- gas-phase ion-pair formation e⁻ + Ir(Me-amd)2 → Ir(Me-amd)⁺ + Me-amd⁻ + e⁻, Me-amd: N,N'-dimethylacetamidinato: r²SCAN-D4//ωB97X-D3(BJ) (remark: not checked against measurements) thermochemical reaction threshold ΔE(0 K) 9.35 eV
- zincite (ZnO), Mo_i: r²SCAN with HSE06 band edges (remark: a lower state may be missing; the guest may have taken a host atom's site; less sure for a partly filled d or f shell; an unsure finite-size correction; the host's gap may be too narrow) (+6/+5) thermodynamic transition level above the valence band edge 0.55 eV, (+6/+5) thermodynamic transition level below the conduction band edge 1.99 eV
- YAu2 (I4/mmm, #139), no grain boundaries, completely diffuse surface scattering, orientation average: RPBE + a Boltzmann size-effect model (remark: not checked against measurements; its bulk resistivity comes from a calculation that missed its lab check) 295 K resistivity of a 5 nm-thick film 27.3 μΩ-cm, 295 K resistivity of a 10 nm-thick film 19.9 μΩ-cm, 295 K resistivity of a 20 nm-thick film 15.8 μΩ-cm, 295 K resistivity of a 50 nm-thick film 13.4 μΩ-cm
- HfO2 + 3.12 at.% Sr (cation basis), orthorhombic Pbca, antipolar, with 1.56% of O sites empty to balance the dopant charge, epitaxially strained to the (111) plane of the polar phase at -2% biaxial strain, in its own lowest-energy orientation, single Hf31SrO63 SQS: DFT (r2SCAN) (remark: not checked against measurements) film energy relative to the polar orthorhombic phase (Pca2_1) film -24.8 meV per formula unit
- reduced-density amorphous InGaZnO4 (ρ = 5.24 g cm⁻³), In atom (bonded to 5 O at 2.09 to 2.17 Å), melt-quench model no. 2, without defects: DFT (r2SCAN) (remark: such values missed their lab check, which had only other elements; a learned potential made the glass) C_Q (e²qQ/h) of ¹¹⁵In 104 MHz, η (EFG) 0.69
- bare TiN(100), reaction C6H6N* + H2 → aniline + H* at a full inhibitor layer of aniline (bound by aniline → C6H6N* + ½ H2; 4.5 per nm²), 1.78 nm² cell: r²SCAN+rVV10 (remark: this method missed its lab check on layers' densities and losses) Ea from the adsorbed state 0.49 eV, ETS relative to the separated reactants 0.24 eV, reaction energy with the products still adsorbed, referenced to the separated reactants -0.02 eV, ΔEr for non-interacting reactants going to non-interacting products 1.66 eV, energy cost of desorbing the volatile by-product 1.68 eV
- methylated amorphous SiO2 (a model of SiOCH), with 2.8 Si-CH3 and 1.4 OH per nm², carrying the product of O-H* + Ru(C6H6)(chd) → O-Ru(C6H6)(chd·H)*, reaction Ru(C6H6)(chd·H)* + H2 → RuH(C6H6)* + chd·H2, supercell area 1.45 nm², p_gas = 10 Pa: transition-state theory on r²SCAN+rVV10 (remark: not checked against measurements; a lower path may exist; an unconfirmed saddle; one patch of a glass that a learned potential made; the saddle may be that of another motion; the slab may have a lower form; with estimated vibrations) log10 of the net rate per site in s⁻¹ at 150 °C, ignoring competing reactions -12.4, log10 of the net rate per site in s⁻¹ at 250 °C, ignoring competing reactions -9.2, log10 of the net rate per site in s⁻¹ at 350 °C, ignoring competing reactions -7.0, log10 of the net rate per site in s⁻¹ at 450 °C, ignoring competing reactions -5.4
- P on S's site in free-standing monolayer SnS (puckered): r²SCAN+rVV10 (remark: a lower bound, as the guest's own compounds aren't counted; not checked against measurements) E_form (neutral), Sn-rich, P from black P 1.18 eV, E_form (neutral), S-rich, P from black P 1.95 eV
- clean Mo(110), Cl atom (bonded to Mo, and to 3 Mo of the surface; one of 2 alike) of intact adsorbed MoCl5, areal coverage of 0.89 per square nanometer: RPBE ΔSCF on r²SCAN+rVV10 geometries (remark: not checked against measurements; may be in another magnetic state; at best metastable, as a reacted form is lower) Cl 2p3/2 BE shift (after adding the work function of the surface without adsorbates, reference: Cl attached to H in HCl vapor) -3.46 eV
- In segregated to the coincidence interface between Mo(001) and TiN(001), one solute per 0.79 nm² of interface, lattice-matched at 8:9 surface cells with a 45° twist, mismatch strain of -0.7% and -0.7% taken up by TiN: DFT-PBEsol (remark: the same calculation in r2SCAN missed its lab check; an idealized interface, with no sites tried inside the TiN) solute-induced change in the work of separation per solute atom in the Rice-Wang model, solute on the TiN side after fracture (negative = embrittling) 1.29 eV
- the gas-phase reaction Rh(EtCp)(CO)2 + NH3 → Rh(NH2)(CO)2 + EtCpH: transition-state theory on ωB97M-V//PBE0-D3(BJ) (remark: not checked against measurements; the saddle lies below the separated products; the barrier from the reactants' complex may be much higher) log10(k′/s⁻¹), with k′ the pseudo-first-order rate constant at 100 Pa co-reactant and 200 °C -12.4, log10(k′/s⁻¹), with k′ the pseudo-first-order rate constant at 100 Pa co-reactant and 300 °C -9.8, log10(k′/s⁻¹), with k′ the pseudo-first-order rate constant at 100 Pa co-reactant and 400 °C -8.1
- amorphous oxide of Ga and Zn in the atomic ratio 5:1, O atom (bonded to 2 Ga and 1 Zn; 3.34 Å from the defect) at interstitial H (charge +1; as a hydroxyl; nearest metals Ga at 2.3 Å, Ga at 2.4 Å, Ga at 2.5 Å, Ga at 2.5 Å and Ga at 3.1 Å): DFT (r2SCAN) (remark: such values missed their lab check; a learned potential made the glass) ¹⁷O quadrupole coupling C_Q (eQV_zz/h) 5.20 MHz, η (EFG) 0.68
- baddeleyite-type HfO2, V_Hf, charge -4, atom: Hf with 7 O at 1.93 to 2.41 Å, 3.1 Å from the defect: r²SCAN ΔSCF (remark: such values missed their lab check, which had only other elements; the frozen core may make Hf's shifts 10 to 20% too large) Hf 4f core-electron binding energy shift (ΔCEBE) relative to the pristine lattice -1.20 eV, initial-state term of ΔEB(Hf 4f) (defective minus perfect crystal) -1.20 eV, screening contribution to the Hf 4f binding-energy shift with respect to the pristine crystal 0.00 eV
- atomic Ir adsorbed on Ir(111): rev-vdW-DF2 minimum Ir(ads)-Ir(surf) bond distance 2.45 Å
- amorphous oxide of Ga and Zn in the atomic ratio 1:5, O atom (bonded to 1 Ga and 3 Zn at 1.83 to 2.30 Å), melt-quench model no. 1, without defects: DFT (r2SCAN) (remark: such values missed their lab check; a learned potential made the glass) ¹⁷O quadrupole coupling C_Q (eQV_zz/h) 2.47 MHz, η (EFG) 0.18
- surface-bound HI on aluminum-terminated RuAl(100): optB88-vdW//rev-vdW-DF2 (remark: the same calculation in rev-vdW-DF2 missed its lab check) energy of adsorption (negative = exothermic) -0.40 eV
- polar orthorhombic Hf0.5Zr0.5O2 (space group 29) with cation-site Mg at 3.12% and compensating O vacancies on 1.56% of the O sublattice, (001) film, 0% biaxial strain, one Zr16Hf15MgO63 SQS: r²SCAN+rVV10 mean Z* of Mg 2.26 e, mean Z* of Hf 5.21 e, mean Z* of Zr 5.30 e, mean Z* of O -2.62 e
- HI adsorbate on non-crystalline Al2O3 with an areal density of 7.2 OH groups per nm², molecular adsorption, coverage 0.90 nm⁻²: r²SCAN+rVV10 (remark: one small patch, and a learned potential made the glass; the surface is metastable, as it has a lower form; at best metastable, as a reacted form is lower in r2SCAN+rVV10) total Bader charge summed over the adsorbate atoms, net of nuclear charge -0.02 e, vacuum level shift upon adsorption 0.31 eV
- amorphous oxide of Ga and Zn in the atomic ratio 2:1, O atom (bonded to 3 Ga; 3.48 Å from the defect) at an O vacancy holding one H (charge +1; as H on metal; the missing O was bonded to 2 Ga and 1 Zn; nearest metals Ga at 1.8 Å, Zn at 2.2 Å, Ga at 2.8 Å, Ga at 3.1 Å and Ga at 3.3 Å): DFT (r2SCAN) (remark: not checked against measurements; a learned potential made the glass; without the cell's charged background, about 0.2 eV higher per unit of positive charge; with the core hole its sign may differ) initial-state O 1s core-level binding energy shift relative to the O average in the defect-free film 0.81 eV, initial-state oxygen 1s core-electron binding energy minus that of the same atom without the defect -0.10 eV
- abstraction reaction WO2Cl2 + H → WO2Cl + HCl in the gas phase: PBE0-D3(BJ)//ωB97X-D3(BJ) (remark: the same calculation in ωB97M-V missed its lab check on transition metals' reaction enthalpies; strong spin-orbit coupling is left out) ΔH_rxn at 298 K 21.8 kJ mol⁻¹
- a-InGaZnO (In:Ga:Zn = 5:1:6), O atom (bonded to 1 In and 3 Zn; 2.77 Å from the defect) at interstitial H (charge -1; as a hydroxyl; nearest metals Zn at 2.4 Å, Zn at 2.5 Å, In at 2.7 Å, Zn at 2.9 Å and Zn at 3.3 Å): DFT (r2SCAN) (remark: such values missed their lab check; a learned potential made the glass; it may ionize in a larger cell; metals trap two of the electrons, and in HSE06 such forms are almost never as stable as charge +1) ¹⁷O quadrupole coupling C_Q (eQV_zz/h) 1.47 MHz, η (EFG) 0.45
- SiIN(CH3)2 on Si-terminated tetragonal WSi2(112): r²SCAN+rVV10//rev-vdW-DF2 (remark: the same calculation in rev-vdW-DF2 missed its lab check; some starts fell apart, so it may be short-lived) formation energy, gas references CH4, NH3, SiH4, HI and H2 -0.52 eV
- ordered Hf0.5Zr0.5O2 (Pc, #7), Mg_Hf, net spin moment: 0 μB for charge 0, 1 μB for charge -1: hybrid DFT (HSE06) (remark: the same atoms are lower as another defect; one charge is never the lowest (negative U); one vibration describes it poorly; such values missed their lab check) effective vibrational energy ħΩ of the charge 0 state along the 0/-1 configuration coordinate 78 meV, effective vibrational energy ħΩ of the charge -1 state along the 0/-1 configuration coordinate 34 meV
- gaseous Sr(C5Me5), name: (pentamethylcyclopentadienyl)strontium: binary-encounter-Bethe (BEB) theory on Hartree-Fock orbitals with an ωB97M-V threshold (remark: not checked against measurements) electron-impact TICS at 8 eV 3.92 Å², electron-impact TICS at 10 eV 6.16 Å², electron-impact TICS at 12 eV 7.78 Å², electron-impact TICS at 15 eV 10.2 Å², electron-impact TICS at 20 eV 15.8 Å², electron-impact TICS at 30 eV 23.3 Å²